[r2SCAN] Hf2CuGe4 (space group Cmcm), (101) surface: work function φ = 4.29 eV
[r2SCAN] zirconium iron nitride Zr4FeN2 (space group Cmcm), (010) face: work function φ = 3.22 eV
[r2SCAN] titanium rhodium silicide TiRhSi (space group Pnma), (201) face: work function φ = 4.25 eV
[r2SCAN] erbium beryllium sulfide Er6BeS5 (space group C2/m), (10-1) face: work function φ = 2.83 eV
[r2SCAN] Hf2TaGe2 (space group P4/mbm), (201) surface: work function φ = 4.34 eV
[r2SCAN] magnesium platinum germanide MgPt7Ge2 (space group I4/mmm), (114) face: work function φ = 5.00 eV
[PBEsol] HfTiAl intermetallic (space group P6_3/mmc), (21-30) face: work function φ = 4.15 eV
[r2SCAN] FeSi-type MnSi, (110) face: work function φ = 4.93 eV
[r2SCAN] CoAl6 intermetallic (space group Cmcm), (221) face, spin-unpolarized: work function φ = 4.29 eV
[r2SCAN] Hf3MoZn2 intermetallic (space group P-3m1), (02-21) face: work function φ = 3.52 eV
[r2SCAN] HfCd intermetallic (space group P4/nmm), (001) face: work function φ = 3.55 eV
[r2SCAN] lanthanum nickel phosphide La2NiP2 (space group P6_3/mmc), (11-28) face, spin-unpolarized: work function φ = 3.08 eV
[r2SCAN] Ca4RhIn (space group C2/c), (110) surface: work function φ = 3.29 eV
[r2SCAN] D019 Co3Pt (space group P63/mmc), (20-21) surface: work function φ = 4.84 eV
[r2SCAN] scandium magnesium silicide Sc2MgSi2 (space group P4/mbm), (211) face: work function φ = 3.83 eV
[r2SCAN] zirconium platinum silicide Zr2PtSi2 (space group Immm), (011) face: work function φ = 3.90 eV
[r2SCAN] Ag6Au7 intermetallic (space group R-3m), (01-12) face: work function φ = 4.77 eV
[r2SCAN] Zr4NiCu (space group I422), (111) surface, no spin: work function φ = 3.64 eV
[r2SCAN] Sc10Al4O3 (space group I4/mmm), (001) surface: work function φ = 3.25 eV
[r2SCAN] titanium molybdenum arsenide TiMoAs2 (space group P-3m1), (20-21) face: work function φ = 4.18 eV
[r²SCAN+rVV10] neodymium nitride Nd2N (space group R-3m), (10-14) face: work function φ = 2.85 eV
[r2SCAN] zirconium manganese silicide ZrMnSi2 (space group Immm), (100) face: work function φ = 4.10 eV
[LDA] yttrium nitride Y5N4 (space group P-3m1), (0001) face: work function φ = 4.37 eV
[r2SCAN] MnFe8 intermetallic (space group R-3), (12-32) face: work function φ = 3.76 eV